In-Ga-O in the amorphous phase (In:Ga at. ratio 1:5), Ga atom (bonded to 5 O at 1.85 to 1.99 Å), pristine structure from quench run 8 by HSE06 on r2SCAN geometries (remark: such values missed their lab check; a learned potential made the glass; the sign means little, as η is near 1) => ⁷¹Ga C_Q -18.5 MHz
Ga-Zn-O in the amorphous phase (Ga:Zn at. ratio 1:2), Zn atom (bonded to 3 O; to 4 O without the defect; 2.35 Å from the defect) at an O vacancy holding one H (charge +1; as H on metal; the missing O was bonded to 1 Ga and 3 Zn; nearest metals Ga at 1.8 Å, Zn at 2.0 Å, Zn at 2.3 Å, Zn at 3.1 Å and Ga at 3.4 Å) by LAK on r2SCAN geometries (remark: such values missed their lab check; a learned potential made the glass; includes a lasting rearrangement of the glass) => ⁶⁷Zn quadrupole coupling C_Q (eQV_zz/h) 49.6 MHz